DFT results

| crystal | space group | case | method | remark | result |
|---|---|---|---|---|---|
| ZnGaInO4 | P2/m | gallium-site rhodium, ordered cation sublattice, most stable configuration taken separately for each charge state | HSE06 | not checked against measurements | (0/1+) defect level above the top of the valence band 1.50 eV; shift per unit pressure of the (+1/0) defect level measured from the valence band edge, E_T − E_V -5 meV/GPa; d(E_C − E_T)/dp, +1/0 level 28 meV/GPa |
| zincblende SiC | - | carbon-site tantalum | r2SCAN with HSE06 band edges | spin-orbit coupling matters here, and is left out; less sure for a partly filled d or f shell; an unsure finite-size correction; a charge may not be stable | (2+/3+) defect level above the top of the valence band 0.88 eV; (2+/3+) defect level below the bottom of the conduction band 1.34 eV |